Simulation summary

crystal	space group	case	theory	remark	result
β-ZrF$_{4}$ (100) facet	-	reaction Zr* + 4 F* + Hacac(g) → Zr vacancy + ZrF3(acac)(g) + HF(g) at a top Zr atom (originally bonded to 6 F), simulation cell with a 1.54 nm² cross-section parallel to the surface	HSE06-D3(BJ)//r2SCAN+rVV10	r2SCAN+rVV10 missed its lab check on which materials etch	energy change of the overall reaction per etched atom 2.87 eV
ZrO$_{2}$ with the monoclinic P21/c structure, In acceptors on 6.25% of the cation sublattice, O-site vacancies (1.56%) providing charge compensation	-	lattice-matched to the polar phase's (001) plane under -2% biaxial strain, own minimum-energy orientation, cation disorder from a single Zr$_{30}$In$_{2}$O$_{63}$ SQS	r2SCAN+rVV10	-	ρ 6.035 g/cc; effective polar-mode frequency 364 cm-1
the reaction Al(C2H5)2* + RhF6* → Al(C2H5)2F* + RhF5* on Al/Rh-terminated RhAl(110)	-	-	r2SCAN+rVV10//rev-vdW-DF2	the same calculation in rev-vdW-DF2 missed its lab check; only an estimate, as no saddle converged; the top lies below the separated reactants or products	E$_{a}$ relative to separately adsorbed reactants -1.04 eV
polar orthorhombic (Pca21) Hf0.5Zr0.5O2 with Sc on 3.12% of the cation sites and Ta on 3.12% of the cation sites	-	stress-free, one quasi-random Hf15Zr15ScTaO64 cell, uniform polarization reversal with oxygen crossing the cation planes, through Pbcm	DFT-r2SCAN	the same calculation in r2SCAN+rVV10 missed its lab check; real films switch at far lower fields	intrinsic switching field from the maximum slope of the energy path, forward 16.6 MV/cm; intrinsic E$_{c}$ from the steepest slope of the path (backward) 16.6 MV/cm
AgCuO$_{2}$	C2/m	relaxed using the r2SCAN functional, b the shortest axis and a the longest	r2SCAN + spin-orbit coupling + Boltzmann transport with a constant mean free path	the same calculation in r2SCAN missed its lab check; its Fermi surface is small, so slight doping could change this greatly; it has a gap, or nearly one, in some functional, so may be no metal; the lattice has imaginary phonons at 295 K in one or more functionals; so anisotropic that a polycrystal's value can lie far from the mean	Hall carrier concentration n$_{H}$ at 295 K (from the magnitude of the mean R$_{H}$) 0.282 ×10²² cm⁻³; Hall mobility per nm of mean free path at 295 K 1.27 cm²/(V s)
SnO2 (P42/mnm) with Ti on 6.25% of the Sn sites (1.7×10²¹ cm⁻³)	-	periodic array of neutral dopants, at the undoped r2SCAN lattice, site symmetry mmm	DFT-r2SCAN	not checked against measurements	average first-shell distance around titanium 1.992 Å; shortest Ti nearest-neighbor distance 1.988 Å; d$_{max}$(Ti–NN) 2.000 Å; displacement of the Ti atom from its ideal lattice site 0.00 Å; mean NN distance d$_{NN}$ of the replaced atom (undoped host) 2.064 Å
wurtzite GaN alloyed with B at 4.17% of the cation sites	-	(0001) thin film under -2% biaxial strain, one quasirandom Ga$_{46}$B$_{2}$N$_{48}$ supercell	r2SCAN+rVV10	-	effective coordination of Ga atoms 4.0; average bond length of Ga 1.922 Å; effective coordination of B atoms 4.0; average bond length of B 1.636 Å; effective coordination of N atoms 3.8; average bond length of N 1.897 Å
diamond (carbon)	-	substitutional F, charge 0, spin 3/2, about C3v symmetry, nucleus: C with 4 C at 1.53 to 1.55 Å, 2.32 Å from the atom with the most spin, mean of 6 alike	r2SCAN on HSE06 geometries	a state with opposed spins is lower; not HSE06's ground state	spin density integrated over the atom's Voronoi cell 0.037 electrons
gas-phase reaction W(NtBu)2(NEt2)2 → W(NtBu)2(NEt2) + NEt2	-	-	a collision-limit estimate on ωB97M(2)//PBE0-D3(BJ)	not checked against measurements	log10 k$_{∞}$ (s⁻¹), upper bound, 200 °C -19.2; log10 k$_{∞}$ (s⁻¹), upper bound, 300 °C -12.2; log10 k$_{∞}$ (s⁻¹), upper bound, 400 °C -7.3
α-Al2O3	R-3c	Cr on Al's site, with the pure elements as reservoirs	DFT-HSE06	a hybrid suits this metal reservoir poorly; not checked against measurements	formation energy at the VBM for charge state -2 15.82 eV
Sn_Mo defect in a free-standing 2H-MoS$_{2}$ monolayer	-	-	DFT-HSE06	-	stable charge state at midgap Fermi level 0.00 e; q$_{max}$ (stable charge states) 1 e; minimum stable defect charge q$_{min}$ -2 e
vacant N site near the junction of Si$_{3}$N$_{4}$ with the (001) surface of Si	-	3-coordinated site (all Si) in amorphous Si$_{3}$N$_{4}$, 3.2 Å away from interface 1	TASK	one site in one model; the defect moves or rebonds away from this site; the same calculation in HSE06 missed its lab check	effective correlation energy U_eff at charge state 0 -0.33 eV
HfSn	P2$_{1}$3	DFT-r2SCAN optimised crystal structure	r2SCAN + spin-orbit coupling + Boltzmann transport with a constant mean free path	not checked against measurements; the lattice has imaginary phonons at 295 K in one or more functionals	[ρ(B) − ρ(0)]/ρ(0) (orbital, B ⊥ J, mean of three axes, Bλ = 100 T nm) 1.1 %; [ρ(B) − ρ(0)]/ρ(0) (orbital, B ⊥ J, mean of three axes, Bλ = 1000 T nm) 41 %; longitudinal orbital MR (three-axis average, field × mean free path = 100 T nm) 0.50 %; longitudinal orbital MR (three-axis average, field × mean free path = 1000 T nm) 15 %
amorphous In-Zn oxide (In:Zn = 1:3)	-	Zn atom (bonded to 4 O; 3.35 Å from the defect) at an O vacancy holding one H (charge +1; as H on metal; the missing O was bonded to 2 In and 1 Zn; nearest metals Zn at 1.8 Å, In at 2.1 Å, Zn at 2.7 Å, In at 2.7 Å and Zn at 2.9 Å)	HSE06 on r2SCAN geometries	such values missed their lab check; a learned potential made the glass; includes a lasting rearrangement of the glass	⁶⁷Zn quadrupole coupling constant (C_Q) -22.9 MHz
interstitial hydrogen in amorphous gallium zinc oxide (Ga:Zn = 1:1)	-	Fermi energy at E$_{C}$, chemical potential set by ½H$_{2}$	HSE06 (relaxed in HSE06)	a learned potential made the glass; not checked against measurements; some of its traps are shallow in r2SCAN, and may ionise in a larger cell	site-to-site standard deviation of the formation energy in charge state -1 0.31 eV
amorphous-phase Ga$_{2}$O$_{3}$	-	Ga atom (with a share of the trapped electrons; neighbours O at 1.85, 1.90 and 1.90 Å; nearest metal Ga at 2.58 Å; 1.67 Å from the defect) at an O vacancy (charge 0; the missing O was bonded to 3 Ga; nearest metals Ga at 1.5 Å, Ga at 1.7 Å, Ga at 2.2 Å, Ga at 3.3 Å and Ga at 3.5 Å)	LAK on r2SCAN geometries	such values missed their lab check; a learned potential made the glass	C_Q(⁷¹Ga) 17.2 MHz; electric-field-gradient (EFG) asymmetry η 0.77
SiH$_{2}$Cl(ads) → SiH$_{2}$(ads) + Cl(ads) on the Ir(111) surface	-	-	rev-vdW-DF2	further bonds break past the saddle	stretched Si-Cl bond length in the TS geometry (bond breaking) 2.50 Å; rigid-slab imaginary frequency at the first-order saddle point, given as a positive number 79 cm-1; Bader charge on the adsorbate in the transition state (net) 0.47 e; change in forward activation energy on including zero-point energy -0.02 eV
gas-phase dissociative electron attachment e⁻ + SiMe2(NC4H8) → SiMe(NC4H8)⁻ + CH3	-	ligand: pyrrolidino	r2SCAN-D4//ωB97X-D3(BJ)	not checked against measurements	minimum energy thermochemically required for the reaction at 0 K 2.03 eV
decomposition of chemisorbed or physisorbed CH$_{2}$NH to surface-bound CH$_{2}$N and H on N/Ti-terminated TiN(100)	-	-	harmonic transition-state theory on optB88-vdW//rev-vdW-DF2	the same calculation in rev-vdW-DF2 missed its lab check on barriers	200 °C forward rate constant, log10(k/s⁻¹) 2.1; 300 °C forward rate constant, log10(k/s⁻¹) 4.0; 400 °C forward rate constant, log10(k/s⁻¹) 5.4; log₁₀(k_−1/s⁻¹), reverse step, per site with θ = 1 for each reacting adsorbate, T = 300 °C 7.2; base-10 logarithm of the reactive sticking coefficient at 300 °C -3.3
amorphous-phase InGaZnO$_{4}$	-	O atom (bonded to 2 In, 1 Ga and 1 Zn at 1.86 to 2.51 Å), pristine, quenched model 4	r2SCAN with semicore states	such values missed their lab check; a learned potential made the glass	¹⁷O quadrupolar coupling constant C_Q -2.90 MHz
the reaction CH3C(C)CH* → CH2C(C)CH* + H* on N-terminated ε-TaN(10-11)	-	-	harmonic transition-state theory on optB88-vdW//rev-vdW-DF2	the same calculation in rev-vdW-DF2 missed its lab check on barriers	200 °C forward rate constant, log10(k/s⁻¹) -0.5; 300 °C forward rate constant, log10(k/s⁻¹) 1.7; 400 °C forward rate constant, log10(k/s⁻¹) 3.2; log₁₀(k_−1/s⁻¹), reverse step, per site with θ = 1 for each reacting adsorbate, T = 300 °C 1.6
InAs (F-43m) with Ge replacing 3.12% of the In atoms (5.6×10²⁰ cm⁻³)	-	neutral dopants in a periodic supercell, lattice constants fixed at the undoped r2SCAN+rVV10 values, without SOC	LAK on r2SCAN geometries	not checked against measurements	calculated bandgap of the undoped material 0.593 eV
Mo3Se4	R-3	r2SCAN structure	LAK	-	Fermi velocity averaged over the Fermi surface 1.64 ×10⁵ m/s
solution-phase equilibrium [Cu(C$_{2}$H$_{7}$O$_{7}$P$_{2}$)(H$_{2}$O)$_{4}$]⁺ ⇄ [Cu(C$_{2}$H$_{6}$O$_{7}$P$_{2}$)(H$_{2}$O)$_{3}$] + H⁺ + H$_{2}$O (solvent: water)	-	ligand, in any protonation state: 1-hydroxyethane-1,1-diphosphonate	ωB97M-V/SMD//B3LYP-D4 with 12 explicit outer waters	this method missed its lab check; the method's mean absolute error on like measurements is 1.6 log units; a structure keeps a stray imaginary mode	−log K$_{a}$ at 25 °C -1.8; standard free energy of reaction (ΔG°_r, 25 °C) -10.5 kJ/mol